First-principles data

NiAs-type MnTe (202̄3) by r2SCAN+rVV10 => surface energy 0.57 J/m2